r2SCAN + Landauer transport gives interstitial C impurity at the asymmetric Σ75 grain boundary (3 -4 0)/(2 -11 10) of bcc Mo, misorientation angle 52.2° (site at rank 118 of 140 in descending stability according to a machine-learned interatomic potential, solute atoms per area 0.67 nm⁻²) (remark: this method missed its lab check on pure metals' clean boundaries) an increase in resistance-area product over the clean boundary of 0.023 fΩ m², an areal resistance of 0.968 fΩ m², an electron reflection coefficient R (mean), (3 -4 0) side incidence of 53.6 %, an electron reflection coefficient R (mean), (2 -11 10) side incidence of 52.9 % and an area-normalised Landauer conductance, G/A of 0.5503 ×10¹⁵ S/m².